Computed values

Zr3TiN4 in Pmmm was studied in PBE, where its density of electronic states g(E) within roughly 0.4 eV on either side of the Fermi level equals 0.370 states/eV per atom.
Within optB88-vdW, neutral interstitial N (N_i) in tungsten molybdenum carbide WMo2C3 in P-6m2, no. 187 (supercell size: 24 atoms) is found to have a density of electronic states g(E) within roughly 0.4 eV on either side of the Fermi level of 0.193 states/eV per atom.
Within SCAN, GaAl2As3 in P3m1 (remark: doubtful: it includes the strain energy of another functional's geometry) is found to have a formation enthalpy of -0.53 eV atom⁻¹.
intermetallic LaY(10-10) surface in R-3m, no. 166 (film thickness 6.4 Å) was studied in PBE, where its specific surface energy equals 0.91 J/m².
Within rev-vdW-DF2, ZnSnSSe in R3m, no. 160 is found to have a formation enthalpy of -0.51 eV atom⁻¹.
Within PBE+D3(BJ), LiGaCl4 (lithium tetrachlorogallate) in C2/m, no. 12 is found to have a volume of 21.1 Å³ per atom.
Within PBEsol, the barium calcium tin oxide BaCaSn2O6 in Fm-3m, no. 225 is found to have a Debye temperature from elastic wave velocities of 533.1 K.
The (010) face of tantalum titanium carbide TaTi2C3 in Immm, no. 71 (film thickness 6.6 Å) was studied in PBE, where its average nearest-neighbor distance equals 2.139 Å, its z_max − z_min of the slab's atomic positions equals 4.484 Å and its shortest interatomic contact equals 2.070 Å.
A Zr-on-Hf substitution (ZrHf) in HfTi3CN3 in R3m, no. 160 (1 of 4 replaced) was studied in PET-OMat-S (machine-learned potential), where its substitutional energy equals 0.17 eV.
La2PtZnGe2 in P-6m2 was studied in PBEsol, where its density of electronic states g(E) within roughly 0.4 eV on either side of the Fermi level equals 0.642 states/eV per atom.
Within PBEsol, Hg3CdPb2Se2Te4 in Cm, no. 8 is found to have a direction-averaged hole mass m_h (harmonic mean) of 0.548 mₑ and a mixing enthalpy with respect to Cm PbCd2SeTe2 and Cm PbHg2SeTe2 of 4.060 meV atom⁻¹.
A neutral Pt vacancy in PtPdSi in I-4m2 (24-atom cell, from the pure elements) was studied in r²SCAN+rVV10 (remark: doubtful: it includes the strain energy of another functional's geometry), where its energy of formation equals 2.30 eV.
In the lab, Hf0.5Ti0.5O2 (Pbcn) shows a density of 7.21 g/cm³. Within PBEsol, ordered Hf0.5Ti0.5O2 in C2, no. 5 is found to have a unit cell dimension a of 5.514 Å, a length of lattice vector b of 5.523 Å, a lattice parameter c of 5.682 Å, a crystallographic density D_x of 6.336 g/cm^3, an average nearest-neighbor distance of 1.933 Å and a conventional unit cell angle β of 118.4 °.
A neutral Se vacancy (VSe) (next to 3 Bi and 3 In) in a sheet of bismuth indium selenide BiInSe3 (35-atom supercell, elemental reference states) was studied in MACE-MPA-0 (machine-learned potential), where its energy of formation equals 1.46 eV.
Within HSE06, a neutral Ba vacancy (VBa) in barium strontium titanium oxide Ba2SrTi3O9 in Pm, no. 6 (supercell size: 30 atoms) (remark: doubtful) is found to have a total spin moment per cell of 2 Bohr magnetons.
Sn2GeSiO8 in Pmmm was studied in rigid-ion Morse (force field), where its Debye temperature from elastic wave velocities equals 675.4 K.